DFT results

When Si–Si bond cleavage by aqueous OH⁻ at the (100)-like SiHF-Si edge site of the H-terminated Si10 cage cluster (1 M etchant, 3 more waters treated explicitly, associative channel) is calculated with ωB97M-V/C-PCM//B3LYP-D4 (remark: this method missed its lab check; the change with temperature is unreliable; rough, as its top isn't a saddle), the log10 of the per-bond transition state theory rate in s⁻¹ at 80 °C in 1 M etchant is 5.6.
We ran transition-state theory on r2SCAN+rVV10 on bis(diethylamino)silane adsorbed on a full inhibitor layer of butanethiol (bound by BuSH → C4H9* + S* + ½ H2; 2.7 per nm²) on bare W(110) (1.48 nm² cell) (remark: not checked against measurements; with estimated vibrations) and found that its activation energy of non-dissociative desorption at 250 °C (Arrhenius) is 0.80 eV, its log10 of the pre-exponential for desorption of the adsorbed molecule without reaction, in s⁻¹, at 250 °C is 18.9, its lg(k_des/s⁻¹), molecular desorption, T = 150 °C is 9.3, its lg(k_des/s⁻¹), molecular desorption, T = 250 °C is 11.2 and its lg(k_des/s⁻¹), molecular desorption, T = 350 °C is 12.4.
We ran r2SCAN on HSE06 geometries on the As(Si)–N(O) pair in quartz (silicon(IV) oxide) (space group P3221, #154) (charge +1, spin 1/2, about C1 symmetry, nucleus: N with 1 As at 1.76 Å and 1 Si at 1.76 Å, part of the defect and with the most spin) (remark: in a test radical the isotropic part was over 25% off the all-electron value) and found that its isotropic hyperfine parameter A_iso of ¹⁴N is 51.6 MHz and its ¹⁴N anisotropic hyperfine constant b (A∥ = a + 2b) is 40.6 MHz.
When an isolated slab with 8 metal-atom layers built from bulk ferroelectric Pca21 ZrO2 in the (101) orientation (in-plane lattice biaxially strained by +3%, c is the polar axis, negative face decorated with H⁺ and positive face with OH⁻, each at 1 per 39 Å²) is calculated with LDA on r2SCAN+rVV10 geometries (remark: not checked against measurements; sensitive to the arrangement of H), the E_vac(P+ face) − E_vac(P− face) is 1.36 eV.